First-principles data

crystal	symmetry	system	theory	remark	result
the reaction CH2CH(CH2)O* → CH2CH(CH)O* + H* on Ir(111)	-	-	RPBE//rev-vdW-DF2	-	activation energy from the adsorbed reactant 0.91 eV
interstitial O2 molecule in a-InGaZnO of composition In:Ga:Zn = 1:2:1	-	at a site beside a void where it rests at charge 0 as a triplet O2 molecule, with O bonded to no metal, and O bonded to no metal	HSE	a learned potential made the glass; not checked against measurements, and a related check on crystals missed; one site in one model	(0/2-) defect level below the bottom of the conduction band 0.47 eV; (0/-) defect level below the bottom of the conduction band 0.71 eV; (-/2-) defect level below the bottom of the conduction band 0.23 eV
the reaction cyclo[C(CH2CH3)CH2CH2CH2CH]* → cyclo[C(CH2CH3)CH2CH2CHCH]* + H* on Si-terminated IrSi(011) (axes b < a < c)	-	-	rev-vdW-DF2	this method missed its lab check	activation energy from the adsorbed reactant 0.72 eV; saddle-point energy with respect to the gaseous reactant -0.52 eV
amorphous SiO2 with 4.1 OH per 100 Å² of surface	-	reaction O-H* + Ru(cymene)(chd) → O-Ru(chd)(cymene·H)* (Ru(cymene)(chd) = (1,3-cyclohexadiene)(p-cymene)ruthenium) at a full inhibitor layer of bis(dimethylamino)dimethylsilane (bound by SiMe2(NMe2)2 + H* → SiC4H12N* + C2H7N; 2.1 per nm²), less one molecule per cell,, 1.45 nm² cell, gas at 10 Pa	transition-state theory on optB88-vdW//r²SCAN+rVV10	not checked against measurements; one patch of a glass that a learned potential made; the product can fall back, so it assumes a further step that takes 1 s; the reference layer relaxed to a lower form; the slab has a lower form; with estimated vibrations	log10 of the net turnover frequency in s⁻¹ at 150 °C, neglecting competing reactions -15.5; log10 of the net turnover frequency in s⁻¹ at 250 °C, neglecting competing reactions -15.6; log10 of the net turnover frequency in s⁻¹ at 350 °C, neglecting competing reactions -15.7
substitutional Ti on Ru sites at the Σ3 (112)[1-10] STGB in CsCl-structured RuAl	-	1.15 solute atoms per nm²	LAK + Landauer transport	the same calculation in r2SCAN missed its lab check on pure metals' clean boundaries; may not be converged	solute contribution to the specific grain boundary resistance 0.237 fΩ m²; specific resistance 0.934 fΩ m²; mean electron reflection probability 56.0 %; Landauer conductance per unit area 0.5997 ×10¹⁵ S/m²
alpha-gallium mononitride	-	titanium on the gallium site, charge +1, no free-carrier scattering, 1e20 defects/cm³, averaged over directions	HSE06 (partly with r²SCAN force constants) + T-matrix and Boltzmann transport	the same calculation in r2SCAN missed its lab check on dopants that give free carriers; the defect's scattering is probably a little low; from a small supercell, whose images affect the defect strongly	lattice thermal conductivity at 300 K with a boundary scattering length of 20 nm 19.1 W/(m K); lattice thermal conductivity at 300 K with a boundary scattering length of 100 nm 48.8 W/(m K); lattice thermal conductivity at 300 K with a boundary scattering length of 1000 nm 105 W/(m K)
platinum	Fm-3m, cubic	free-standing [110] nanowire (d = 0.64 nm), 6 atoms per repeat	GGA-PBEsol	not checked against measurements	per-atom excess energy E_exc vs. bulk (0 K) 1.345 eV atom⁻¹; effective surface energy γ_eff at 0 K (excess energy per nominal area) 2.31 J/m^2
a single Cu adatom on bare TiN(111), ending in Ti	-	-	rev-vdW-DF2	the same calculation in r2SCAN+rVV10 missed its lab check on barriers; the program warned about an electronic state	ΔE_hop, easy direction 0.118 eV
Al2O3 (amorphous)	-	reaction Al-O + H2S → Al-SH + H-O of one molecule with one Al-O bond, at one 1.77 Å bond picked as typical, with the attacked Al bonded to 5 O, and the leaving O to 3 Al at angles of 127° and 130° to the bond	r²SCAN on r²SCAN+rVV10 geometries	the same calculation in r2SCAN+rVV10 missed its lab check on reaction energies; a learned potential made the glass; other bonds change too; the search is unsure in glasses with a metal; the molecule falls apart with no barrier; the attacked bond doesn't fully break; includes a lasting rearrangement of the glass	product-state energy with the free molecule plus empty glass as the zero of energy (negative = more stable) 4.00 eV
O vacancy near an interface of the HfO2/SiO2/Si(110) stack	-	3.5 Å into the amorphous HfO2 from interface 2, the first interface of SiO2 with HfO2, at a site bonded to 3 Hf, Fermi level at the VBM of Si, against O2 molecules	r²SCAN	one site in one model; the defect moves or rebonds away from this site; a lower structure may be missing; not checked against measurements	ΔH_f (q = +2) 3.88 eV
CH3C* → CH2C* + H* on Al/Co-terminated CoAl(110)	-	-	rev-vdW-DF2	not checked against measurements	ΔE_rxn (species adsorbed separately) -0.20 eV
monoclinic zirconium oxide	P21/c, monoclinic	lithium on the zirconium site, in its lowest form at each charge	r²SCAN	a doubtful state; the supercell may bias an open shell's anisotropy; not checked against measurements	minimum principal component of the elastic dipole tensor for q = 0 (positive = expansive) -3.5 eV; second-largest principal component of the elastic dipole tensor for charge state 0 (positive if the defect expands the lattice) 2.6 eV; largest principal value of the elastic dipole tensor in charge state 0 (positive for lattice expansion) 8.0 eV
reaction Rh(CH2CHCHCH2)Cp(g) + 47/2 O3(g) → Rh(s) + 9 CO2(g) + 47/2 O2(g) + 11/2 H2O(g)	-	-	optB88-vdW//rev-vdW-DF2	this method missed its lab check, putting depositions too far uphill	E_elec(products) − E_elec(reactants) -82.15 eV; reaction free energy at 200 °C with each gas at 1 bar -90.98 eV; reaction free energy at 300 °C with each gas at 1 bar -92.92 eV; reaction free energy at 400 °C with each gas at 1 bar -94.81 eV
dication [Hf(C2O4)(H2O)6]²⁺ in water	-	square antiprismatic, singlet, ligand bound by 2 carboxyl O; ligand, in any protonation state: oxalate	B3LYP-D4/C-PCM with no outer waters	-	highest harmonic frequency 3812 1/cm
the reaction Ru(dmbd)(CO)3* → Ru(CO)3* + dmbd* on Ru(0001) precovered with 7.5 NH per nm²	-	1.59 nm² cell, dmbd: 2,3-dimethylbutadiene	r²SCAN+rVV10//rev-vdW-DF2	the same calculation in rev-vdW-DF2 missed its lab check on clean surfaces' barriers; a lower path may have been missed; only an estimate, as no saddle converged	activation energy from the adsorbed reactant 1.46 eV; saddle-point energy with respect to the gaseous reactant -2.18 eV
monoclinic hafnium dioxide	P21/c, monoclinic	rhodium on the hafnium site, in the growth that favours it most, with chemical potentials relative to the elements of -0.32 eV for Rh and -8.85 eV for Hf	r²SCAN with HSE06 band edges	not checked against measurements	ΔH_f (E_F = E_VBM + E_g/2) 0.86 eV
SnO2 (rutile, P4₂/mnm, clean (110) surface)	-	reaction Sn(tfac)2* + Htfac(g) → Sn(tfac)3* + H* (on O) (tfac = trifluoroacetylacetonate) at a top Sn atom (originally bonded to 5 O), 1.29 nm² cell	rev-vdW-DF2//r²SCAN+rVV10	not checked against measurements; a state may be metastable; crowded by its periodic images; sensitive to the slab's thickness	energy change on ligand uptake -0.61 eV
an isolated pair of neutral He and Mo atoms	-	lowest electronic state found, relative to the separate atoms	scalar-relativistic Hartree-Fock	not checked against measurements	E_int at R = 0.7 Å 76.09 eV; E_int at R = 0.8 Å 48.92 eV; E_int at R = 0.9 Å 32.27 eV; E_int at R = 1 Å 21.59 eV; E_int at R = 1.1 Å 14.57 eV; E_int at R = 1.2 Å 9.953 eV
surface decomposition of SiClF2* to SiClF* + F* on the Si termination of TiSi2(111) in the C54 phase	-	-	harmonic transition-state theory on rev-vdW-DF2	this method missed its lab check on barriers	log10 k_f(200 °C) in s⁻¹ 8.0; log10 k_f(300 °C) in s⁻¹ 8.8; log10 k_f(400 °C) in s⁻¹ 9.3; log10 of the reverse rate coefficient in s⁻¹ per surface site at 300 °C, for unit coverages of the reacting species 11.8
surface step CHCHCHCHCHO* + O* → CHCHCHCHCO* + OH* on the (0001) face of cobalt	-	-	r²SCAN+rVV10//rev-vdW-DF2	not checked against measurements	ΔE_rxn (species adsorbed separately) 0.17 eV
hafnium zirconate	P21, monoclinic	chromium on the zirconium site, an ordered alloy	HSE	this method missed its lab check on levels	zero-phonon line energy E_ZPL for capture of an electron by the defect with charge 0 4.09 eV; relaxation energy for electron capture in charge state 0 1.36 eV; ⟨ħω⟩ (e⁻ capture, initial q = 0) 75 meV; lower bound on the Huang–Rhys factor S for electron capture in charge state 0 18.2; configuration-coordinate crossing-point barrier for electron capture by the 0 charge state 1.38 eV; peak photon energy emitted if electron capture by the 0 charge state is radiative 2.74 eV
O_i in amorphous InGaZnO4 generated with a cooling rate of 270 K/ps	-	at a site where it rests at charge 0 as a peroxide ion, with O bonded to Zn at 2.00 Å, In at 2.07 Å, Ga at 2.30 Å, and O bonded to Ga at 1.95 Å, In at 2.31 Å, In at 2.56 Å	HISS	a learned potential made the glass; not checked against measurements, and a related check on crystals missed; a single hole may be bound too weakly; one site in one model; includes a lasting rearrangement of the glass	(-/2-) defect level below the bottom of the conduction band 1.56 eV; (-/2-) defect level above the top of the valence band 1.95 eV
reaction of Rh(CH2CHCH2)3 with SiH2Cl2 to form Rh(CH2CHCH2)2(SiHCl2) and CH3CHCH2 in the gas phase	-	-	ωB97X-D3(BJ)	-	R_Rh–C (reacting bond in reactant 1) 2.13 Å; Mayer bond order in reactant 1 of the Rh–C bond involved in the reaction 1.77; Hirshfeld partial charge on the Rh atom of the first reactant 0.39 e; H–Si interatomic distance for the bond undergoing reaction in the second reactant 1.47 Å; Mayer bond order (MBO) of the reactive H–Si bond in the second reactant 0.94
In-Ga-Zn oxide (amorphous, 10:1:1 metal atomic ratio)	-	O atom (neighbours In at 2.10 Å (which has 5 O), In at 2.10 Å (5 O), In at 2.19 Å (6 O)), defect-free, quenched sample 2	HSE06 ΔSCF on r²SCAN geometries	not checked against measurements; a learned potential made the glass	O 1s XPS binding energy shift vs. the mean over O atoms in the defect-free film -0.26 eV
gas-phase ligand exchange WH2Cp2 + Al(CH3)3 → WH2(CH3)Cp + Al(CH3)2Cp	-	-	ωB97M-V//ωB97X-D3(BJ)	not checked against measurements	enthalpy change of the reaction at 298 K 221.6 kJ mol⁻¹; ΔG_r at 1 bar and 100 °C 205.5 kJ mol⁻¹; ΔG_r at 1 bar and 200 °C 200.7 kJ mol⁻¹; ΔG_r at 1 bar and 300 °C 195.9 kJ mol⁻¹; ΔG_r at 1 bar and 400 °C 190.9 kJ mol⁻¹
gaseous RuCl2Br	-	name: bromodichlororuthenium	ωB97M-V without VV10//ωB97X-D3(BJ)	-	permanent dipole moment (PDM) 0.27 D
ZnF2 (110) surface	-	reaction Zn* + F* + HNMe2(g) → Zn(NMe2)* + HF(g) at a top Zn atom (originally bonded to 5 F), 1.65 nm² cell	r²SCAN+rVV10	not checked against measurements	energy change on ligand uptake 0.96 eV
a-Ga2O3	-	O atom (bonded to 3 Ga; 2.85 Å from the defect) at interstitial H (charge +1; as a hydroxyl; nearest metals Ga at 2.4 Å, Ga at 2.5 Å, Ga at 3.0 Å, Ga at 3.3 Å and Ga at 3.4 Å)	r²SCAN	such values missed their lab check; a learned potential made the glass	C_Q(¹⁷O) 6.39 MHz; EFG tensor asymmetry 0.24
AlCl3 on the clean TiO2-terminated tetragonal SrTiO3(001) surface	-	coverage 0.83 per nm², intact	HSE06-D3//r²SCAN+rVV10	not checked against measurements; partly dissociated, with a bond stretched by over 18%; the real surface's reconstruction is left out	E_ads (vs. ½ Al2Cl6) -3.71 eV
fifth intermediate in the aqueous cleavage of the Si-O bond of Si(NH2)3-OSiH3 (a cluster model of silicon oxynitride) by HF with H3O⁺	-	3 further explicit waters, etchant at 1 mol/L, its parts already together, associative path; at this point: adduct	B3LYP-D4/C-PCM	-	Si(central)–O(leaving) bond length 1.920 Å; Si–F distance to the incoming group 1.717 Å; angle subtended at the central atom by the added group and the leaving group 83 deg
amorphous gallium-zinc oxide (1:2 Ga:Zn)	-	O atom (bonded to 4 Zn at 1.93 to 2.02 Å), defect-free, quenched sample 2	r²SCAN with semicore states	such values missed their lab check; a learned potential made the glass	C_Q(¹⁷O) -2.50 MHz
gas-phase dissociative electron attachment e⁻ + GeH3(vinyl) → GeH2(vinyl) + H⁻	-	-	r²SCAN-D4//ωB97X-D3(BJ)	not checked against measurements	0 K thermochemical threshold energy 2.68 eV